First-principles data

PBEsol ΔSCF on r2SCAN+rVV10 geometries run on clean (110)-oriented NiAl surface, surface Ni atom (bonded to 5 Al and 4 Ni, and to Cl of the adsorbate; 0.2 Å below the adsorbate-free surface's top heavy atom; one of 2 alike) beside reacted ClF3 (split into Cl (on Al and Ni) and 3 × F (on Al)), surface coverage 1.08 nm⁻² (remark: its lab check passed, but had no case like this; other products may be lower) finished: core-level Ni 2p3/2 binding energy (from the Fermi level, calibrated to one measured line) = 852.31 eV, core-level Ni 2p3/2 binding-energy shift (relative to the substrate's own line) = -0.56 eV
PBEsol ΔSCF on r2SCAN+rVV10 geometries run on pristine (010) facet of Pnma NiSi (smallest lattice constant b), surface Ni atom (bonded to 4 Si, and to F of the adsorbate; 0.2 Å above the adsorbate-free surface's top heavy atom) beside reacted MoF6 (split into F4Mo (on Ni and Si) and 2 × F (on Si)), surface coverage 0.89 nm⁻² (remark: its lab check passed, but had no case like this; the thin slab distorts; the surface is metastable, as it has a lower form; its calibration, in a metal, may not carry over; other products may be lower) finished: core-level Ni 2p3/2 binding energy (from the Fermi level, calibrated to one measured line) = 853.06 eV